crystal & space group & method & volume [Å³ per atom] \\
\hline
tetragonal InWV2 & P4/mmm & r2SCAN meta-GGA & 15.8 \\